{"compound": "Ni2ZnGe", "space_group": "P4/mmm", "method": "r2SCAN", "remark": "metallic, and in good metals electrons carry most of the heat", "Pugh ratio (K/G)": 4.01, "P-wave velocity V_P [km/s]": 5.09, "transverse acoustic velocity [km/s]": 2.20, "mean sound velocity v_m [km/s]": 2.49, "Debye characteristic temperature [K]": 325, "κ_L,min [W m⁻¹ K⁻¹]": 1.0}
{"compound": "RuPd2Pt2", "space_group": "R-3m", "method": "r2SCAN", "remark": "metallic, and in good metals electrons carry most of the heat", "Pugh ratio (K/G)": 3.17, "P-wave velocity V_P [km/s]": 4.65, "transverse acoustic velocity [km/s]": 2.19, "mean sound velocity v_m [km/s]": 2.47, "Debye characteristic temperature [K]": 299, "κ_L,min [W m⁻¹ K⁻¹]": 0.83}